Computed values

- RbLiSe [P4/nmm]: DFT-LDA C33 42.31 GPa, C44 8.22 GPa, Poisson's ratio (Voigt–Reuss–Hill average) 0.278, longitudinal sound speed in the polycrystalline material 3.455 km s⁻¹, transverse sound velocity v_t of the polycrystalline aggregate 1.916 km s⁻¹, Debye temperature from elastic constants 218.6 K
- ordered In0.5Ga0.5Bi [I-42d]: GGA-PBEsol C33 53.08 GPa, C44 22.38 GPa, Poisson's ratio (Voigt–Reuss–Hill average) 0.308, longitudinal sound speed in the polycrystalline material 2.917 km s⁻¹, transverse sound velocity v_t of the polycrystalline aggregate 1.536 km s⁻¹, Debye temperature from elastic constants 156.8 K
- Ti3Ir2NiAl3 [P-62m]: GGA-PBEsol C33 264.1 GPa, C44 104.8 GPa, Poisson's ratio (Voigt–Reuss–Hill average) 0.287, longitudinal sound speed in the polycrystalline material 5.980 km s⁻¹, transverse sound velocity v_t of the polycrystalline aggregate 3.266 km s⁻¹, Debye temperature from elastic constants 444.7 K
- LuIn2GaO6 [P-6m2]: GGA-PBEsol C33 242.8 GPa, C44 64.21 GPa, Poisson's ratio (Voigt–Reuss–Hill average) 0.346, longitudinal sound speed in the polycrystalline material 5.671 km s⁻¹, transverse sound velocity v_t of the polycrystalline aggregate 2.751 km s⁻¹, Debye temperature from elastic constants 393.8 K
- TaGeP [P4/nmm]: GGA-PBEsol C33 415.2 GPa, C44 87.64 GPa, Poisson's ratio (Voigt–Reuss–Hill average) 0.241, longitudinal sound speed in the polycrystalline material 5.638 km s⁻¹, transverse sound velocity v_t of the polycrystalline aggregate 3.292 km s⁻¹, Debye temperature from elastic constants 435.0 K
- BaLuCu2Ge2 [P-3m1]: GGA-PBEsol C33 103.7 GPa, C44 35.45 GPa, direction-averaged Drude plasma frequency 3.240 eV, in-plane Drude plasma frequency 3.493 eV, intraband plasma energy for polarisation parallel to the c axis 2.664 eV, ρ_0λ averaged over transport directions 23.21 10⁻¹⁶ Ω m²
- Hf2AlB6 [P6/mmm]: HSE C33 393.7 GPa, C44 192.1 GPa, Poisson's ratio (Voigt–Reuss–Hill average) 0.176, longitudinal sound speed in the polycrystalline material 7.609 km s⁻¹, transverse sound velocity v_t of the polycrystalline aggregate 4.773 km s⁻¹, Debye temperature from elastic constants 741.1 K
- Ru2InSn [P4/mmm]: HSE C33 340.7 GPa, C44 102.4 GPa, Poisson's ratio (Voigt–Reuss–Hill average) 0.281, longitudinal sound speed in the polycrystalline material 5.469 km s⁻¹, transverse sound velocity v_t of the polycrystalline aggregate 3.019 km s⁻¹, Debye temperature from elastic constants 396.4 K
- RbLaO2 [R3m]: GGA-PBEsol C33 111.7 GPa, C44 4.74 GPa, Poisson's ratio (Voigt–Reuss–Hill average) 0.354
- Cs6OTe2 [P-3m1]: GGA-PBEsol C33 23.05 GPa, C44 5.69 GPa, Poisson's ratio (Voigt–Reuss–Hill average) 0.275, longitudinal sound speed in the polycrystalline material 2.256 km s⁻¹, transverse sound velocity v_t of the polycrystalline aggregate 1.257 km s⁻¹, Debye temperature from elastic constants 120.9 K
- CaAuMgSi2 [I-4m2]: rev-vdW-DF2 C33 158.5 GPa, C44 51.88 GPa, Poisson's ratio (Voigt–Reuss–Hill average) 0.247, longitudinal sound speed in the polycrystalline material 5.017 km s⁻¹, transverse sound velocity v_t of the polycrystalline aggregate 2.907 km s⁻¹, Debye temperature from elastic constants 358.1 K
- Cd4Zn2STe5 [P3m1]: GGA-PBEsol C33 82.46 GPa, C44 13.85 GPa, Poisson's ratio (Voigt–Reuss–Hill average) 0.355, longitudinal sound speed in the polycrystalline material 3.354 km s⁻¹, transverse sound velocity v_t of the polycrystalline aggregate 1.590 km s⁻¹, Debye temperature from elastic constants 170.4 K
- FePd3Al4 [P4/mmm]: SOGGA C33 242.9 GPa, C44 106.8 GPa, Poisson's ratio (Voigt–Reuss–Hill average) 0.305, longitudinal sound speed in the polycrystalline material 6.199 km s⁻¹, transverse sound velocity v_t of the polycrystalline aggregate 3.284 km s⁻¹, Debye temperature from elastic constants 461.2 K
- Sn2TeS6 [P-31m]: HSE06+D3(BJ) C33 37.82 GPa, C44 12.96 GPa, Poisson's ratio (Voigt–Reuss–Hill average) 0.255
- LaPdIn3 [I4mm]: GGA-PBEsol C33 104.0 GPa, C44 19.97 GPa, direction-averaged Drude plasma frequency 4.534 eV, in-plane Drude plasma frequency 4.679 eV, intraband plasma energy for polarisation parallel to the c axis 4.228 eV, ρ_0λ averaged over transport directions 15.61 10⁻¹⁶ Ω m²
- ordered AlP0.25As0.25Sb0.5 [P-4m2]: DFT-LDA C33 101.4 GPa, C44 47.76 GPa, Poisson's ratio (Voigt–Reuss–Hill average) 0.261, empirical-model Hv 5.747 GPa, longitudinal sound speed in the polycrystalline material 5.518 km s⁻¹, transverse sound velocity v_t of the polycrystalline aggregate 3.138 km s⁻¹
- Ta3Mo3Al2C4 [P3m1]: GGA-PBEsol C33 380.3 GPa, C44 153.0 GPa, Poisson's ratio (Voigt–Reuss–Hill average) 0.269, longitudinal sound speed in the polycrystalline material 6.270 km s⁻¹, transverse sound velocity v_t of the polycrystalline aggregate 3.527 km s⁻¹, Debye temperature from elastic constants 501.3 K
- Ba3GaO5 [I4/mcm]: GGA-PBEsol C33 132.2 GPa, C44 41.32 GPa, maximum phonon frequency at Γ (simulation cell) 626.3 1/cm, Poisson's ratio (Voigt–Reuss–Hill average) 0.309, longitudinal sound speed in the polycrystalline material 4.404 km s⁻¹, transverse sound velocity v_t of the polycrystalline aggregate 2.316 km s⁻¹
- RaPbTeO6 [P312]: GGA-PBEsol C33 89.07 GPa, C44 30.60 GPa, Poisson's ratio (Voigt–Reuss–Hill average) 0.323, longitudinal sound speed in the polycrystalline material 4.151 km s⁻¹, transverse sound velocity v_t of the polycrystalline aggregate 2.123 km s⁻¹, Debye temperature from elastic constants 274.5 K
- KCa2InCl6 [R3]: GGA-PBEsol C33 25.85 GPa, C44 12.21 GPa, Poisson's ratio (Voigt–Reuss–Hill average) 0.334, longitudinal sound speed in the polycrystalline material 3.805 km s⁻¹, transverse sound velocity v_t of the polycrystalline aggregate 1.900 km s⁻¹, Debye temperature from elastic constants 206.8 K
- ordered Mg0.25Cd0.25Hg0.5Se [I-42m]: DFT-LDA C33 62.13 GPa, C44 17.34 GPa, Poisson's ratio (Voigt–Reuss–Hill average) 0.405, longitudinal sound speed in the polycrystalline material 3.362 km s⁻¹, transverse sound velocity v_t of the polycrystalline aggregate 1.344 km s⁻¹, Debye temperature from elastic constants 150.3 K
- In4NAs2Bi [P3m1]: GGA-PBEsol C33 100.7 GPa, C44 9.62 GPa, Poisson's ratio (Voigt–Reuss–Hill average) 0.373, longitudinal sound speed in the polycrystalline material 3.350 km s⁻¹, transverse sound velocity v_t of the polycrystalline aggregate 1.507 km s⁻¹, Debye temperature from elastic constants 169.3 K
- Hf4ZrS9Te [P3m1]: HSE06+D3(BJ) C33 55.73 GPa, C44 15.63 GPa, Poisson's ratio (Voigt–Reuss–Hill average) 0.214
- Al2SnTe [I-42d]: GGA-PBEsol C33 67.90 GPa, C44 29.23 GPa, Poisson's ratio (Voigt–Reuss–Hill average) 0.282, longitudinal sound speed in the polycrystalline material 4.285 km s⁻¹, transverse sound velocity v_t of the polycrystalline aggregate 2.361 km s⁻¹, Debye temperature from elastic constants 252.1 K
- ordered Mg0.2Zn0.8O [R-3m]: GGA-PBEsol C33 307.4 GPa, C44 64.85 GPa, Poisson's ratio (Voigt–Reuss–Hill average) 0.318, longitudinal sound speed in the polycrystalline material 6.671 km s⁻¹, transverse sound velocity v_t of the polycrystalline aggregate 3.450 km s⁻¹, Debye temperature from elastic constants 540.5 K
- MgZrSb [P4/nmm]: HSE C33 166.6 GPa, C44 39.24 GPa, Poisson's ratio (Voigt–Reuss–Hill average) 0.256, longitudinal sound speed in the polycrystalline material 4.871 km s⁻¹, transverse sound velocity v_t of the polycrystalline aggregate 2.789 km s⁻¹, Debye temperature from elastic constants 324.0 K
- Ba2SeF2 [I4/mmm]: GGA-PBEsol C33 81.88 GPa, C44 14.15 GPa, Poisson's ratio (Voigt–Reuss–Hill average) 0.310, longitudinal sound speed in the polycrystalline material 3.660 km s⁻¹, transverse sound velocity v_t of the polycrystalline aggregate 1.919 km s⁻¹, Debye temperature from elastic constants 223.1 K
- 2H-YCuO2: r²SCAN C33 289.6 GPa, C44 13.90 GPa, Poisson's ratio (Voigt–Reuss–Hill average) 0.371
- MgHf2B6 [P6/mmm]: HSE C33 445.5 GPa, C44 201.5 GPa, Poisson's ratio (Voigt–Reuss–Hill average) 0.133, longitudinal sound speed in the polycrystalline material 7.816 km s⁻¹, transverse sound velocity v_t of the polycrystalline aggregate 5.087 km s⁻¹, Debye temperature from elastic constants 777.0 K
- PbZrP2O8 [P-3m1]: GGA-PBEsol C33 96.33 GPa, C44 43.03 GPa, Poisson's ratio (Voigt–Reuss–Hill average) 0.311, longitudinal sound speed in the polycrystalline material 5.112 km s⁻¹, transverse sound velocity v_t of the polycrystalline aggregate 2.680 km s⁻¹, Debye temperature from elastic constants 369.0 K
- ordered Mg0.5Hg1.5La [P4/mmm]: GGA-PBEsol C33 93.73 GPa, C44 33.84 GPa, Poisson's ratio (Voigt–Reuss–Hill average) 0.323, longitudinal sound speed in the polycrystalline material 2.889 km s⁻¹, transverse sound velocity v_t of the polycrystalline aggregate 1.478 km s⁻¹, Debye temperature from elastic constants 168.5 K
- Ta2MoGa [P4/mmm]: GGA-PBEsol C33 321.4 GPa, C44 106.7 GPa, direction-averaged Drude plasma frequency 4.620 eV, in-plane Drude plasma frequency 4.854 eV, intraband plasma energy for polarisation parallel to the c axis 4.111 eV, ρ_0λ averaged over transport directions 10.64 10⁻¹⁶ Ω m²